Simulation summary

With r²SCAN, we obtain for WRhPt3 (space group C2/c) an absorption of a small sphere in water (400 to 700 nm) of 7.4 μm²/μm³ and an absorption of a small sphere in water (700 to 1350 nm) of 2.9 μm²/μm³.
With r²SCAN, we obtain for Am2O2Cl (space group P-3m1) a sizes of spin moments (with spin-orbit coupling, Am) of 5.53 μB and a net spin moment (with spin-orbit coupling) of 12.68 μB per formula unit.